Calculated properties

r²SCAN+rVV10 gives one N2 molecule in a-LaAlO3 (most favorable site in one cell, center to nearest glass atom 2.17 Å before insertion, shortest contact after insertion 2.69 Å for N–O, no thermal motion) (remark: a learned potential made the glass; bonds of the glass change; counted from a lower form of the glass) a guest harm. vib. freq. (highest, glass fixed) of 2420 cm-1, a 2nd highest harmonic vibrational wavenumber of the guest in the rigid glass of 270 cm-1, a 3rd highest harmonic vibrational wavenumber of the guest in the rigid glass of 220 cm-1, a guest harm. vib. freq. (4th highest, glass fixed) of 190 cm-1, a guest harm. vib. freq. (5th highest, glass fixed) of 170 cm-1 and a guest harm. vib. freq. (6th highest, glass fixed) of 100 cm-1. r²SCAN+rVV10 gives one NH3 molecule in a-TiSi2O6 (at one cell's bottleneck, in a ring of 3 Ti, 3 Si and 6 O atoms, centred 1.84 Å from the nearest atom of the undisturbed glass, closest contact H to O 2.00 Å, at the transition state) (remark: a learned potential made the glass) a guest harm. vib. freq. (highest, glass fixed) of 3610 cm-1, a 2nd highest harmonic vibrational wavenumber of the guest in the rigid glass of 3560 cm-1, a 3rd highest harmonic vibrational wavenumber of the guest in the rigid glass of 3460 cm-1, a guest harm. vib. freq. (4th highest, glass fixed) of 1660 cm-1, a guest harm. vib. freq. (5th highest, glass fixed) of 1610 cm-1 and a guest harm. vib. freq. (6th highest, glass fixed) of 1230 cm-1. r²SCAN+rVV10 predicts that one H2O molecule in a-Y2Si2O7 (transition-state structure in one cell's limiting constriction, whose centre lies 1.05 Å from the nearest atom of the undistorted network, shortest contact 1.55 Å from guest H to host O) (remark: a learned potential made the glass; bonds of the glass change; for the intact gas, which may also react with the glass; what the saddle joins is unconfirmed; the barrier is only a lower bound for its path; a lower path may be missing) has a guest harm. vib. freq. (7th highest, glass fixed) of 460 cm-1 and a guest harm. vib. freq. (8th highest, glass fixed) of 370 cm-1. r²SCAN+rVV10 predicts that one He atom in a-MgSiO3 (most favorable site in one cell, center to nearest glass atom 2.76 Å before insertion, shortest contact after insertion 2.77 Å for He–O, no thermal motion) (remark: a learned potential made the glass) has a guest harm. vib. freq. (highest, glass fixed) of 190 cm-1, a 2nd highest harmonic vibrational wavenumber of the guest in the rigid glass of 90 cm-1 and a 3rd highest harmonic vibrational wavenumber of the guest in the rigid glass of 70 cm-1. r²SCAN+rVV10 predicts that one triplet O2 molecule in a-Hf2Si2O5N2 (most favorable site in one cell, center to nearest glass atom 2.35 Å before insertion, shortest contact after insertion 2.07 Å for O–Hf, no thermal motion) (remark: a learned potential made the glass; the search can miss sites where the gas takes an electron or reacts; the gas is partly an ion, which semilocal DFT favours; some of the gas's spin passes to the glass) has a guest harm. vib. freq. (highest, glass fixed) of 1050 cm-1, a 2nd highest harmonic vibrational wavenumber of the guest in the rigid glass of 480 cm-1, a 3rd highest harmonic vibrational wavenumber of the guest in the rigid glass of 430 cm-1, a guest harm. vib. freq. (4th highest, glass fixed) of 250 cm-1, a guest harm. vib. freq. (5th highest, glass fixed) of 210 cm-1 and a guest harm. vib. freq. (6th highest, glass fixed) of 200 cm-1. r²SCAN+rVV10 predicts that one N2 molecule in a-Ga2O3 (transition-state structure in one cell's limiting constriction, whose centre lies 1.81 Å from the nearest atom of the undistorted network, shortest contact 2.26 Å from guest N to host O) (remark: a learned potential made the glass; bonds of the glass change; for the intact gas, which may also react with the glass; the barrier is only a lower bound for its path) has a guest harm. vib. freq. (highest, glass fixed) of 2400 cm-1, a 2nd highest harmonic vibrational wavenumber of the guest in the rigid glass of 420 cm-1, a 3rd highest harmonic vibrational wavenumber of the guest in the rigid glass of 350 cm-1, a guest harm. vib. freq. (4th highest, glass fixed) of 220 cm-1 and a guest harm. vib. freq. (5th highest, glass fixed) of 180 cm-1.